First-principles data

γ-SeO2, -3% biaxial strain in the (001) plane, other dimensions held by r2SCAN+D3(BJ) → hole conductivity effective mass (directional harmonic mean) 2.419 m0, total energy per atom referenced to zero strain 10.98 meV atom⁻¹, mean in-plane stress σ_∥ (positive = tensile) -4.058 GPa
trigonal Bi1 P2 Y3 (P-3m1, trigonal), at 4 GPa by r2SCAN → ΔV/V -4.579 %